Task: estimate the DFT-r2SCAN result for interstitial-type H defect near the boundary of non-crystalline HfO2 on non-crystalline SiO2 (d = 5.5 Å from interface 2 into a-HfO2, bonding: 1 O (q = +2), 3 Hf (q = -1)) (remark: one site in one model; the same calculation in HSE06 missed its lab check).
Answer: transition level above valence band of amorphous HfO2 (+1/-1) 3.16 eV

Task: estimate the TASK result for interstitial H near the interface of amorphous HfO2 on amorphous Al2O3 (4.6 Å into the amorphous Al2O3 from interface 2, bonded to 1 O at charge +1, bonded to 2 Al at charge -1) (remark: one site in one model; a metastable level in HSE06; the same calculation in HSE06 missed its lab check).
Answer: transition level above valence band of amorphous HfO2 (+1/0) 4.86 eV and transition level above valence band of amorphous HfO2 (0/-1) 1.60 eV